DFT results

CsSrRuIr3Si2As2 (space group Pmm2) was studied in r²SCAN, where its crystallographic density D_x equals 8.65 g/cm³, its E_compound − E_competing phases equals 41 meV per atom, its E_coh equals 5.25 eV per atom and its density of states at the Fermi level equals 0.40 per eV per atom.